formula & system & theory & remark & closest O-Ir approach [Å] & average Bader charge of the O solute atoms [e] & mean Voronoi volume of the oxygen solutes [Å³] \\
\hline
O at the asymmetric 52.2° grain boundary (3 -4 0)/(2 -11 10) (Σ75) in fcc Ir & lowest arrangement found, 3.61 solute atoms per nm² & r2SCAN & the solute changed the boundary's structure & 1.95 & -0.89 & 13.6 \\